Calculated properties

MACE-MPA-0 (machine-learned potential) gives Sn2SbAsSTe4 in C2/m (remark: doubtful: it includes the strain energy of another functional's geometry) a mixing energy relative to Sn$_{2}$Sb$_{2}$STe$_{4}$ and Sn$_{2}$As$_{2}$STe$_{4}$ in the P$\bar{3}$m1 structure of 4.875 meV/atom.
rev-vdW-DF2 gives Sn4Sb3AsS2Te8 in Cm a mixing energy relative to Sn$_{2}$Sb$_{2}$STe$_{4}$ and Sn$_{2}$As$_{2}$STe$_{4}$ in the P$\bar{3}$m1 structure of 2.714 meV/atom.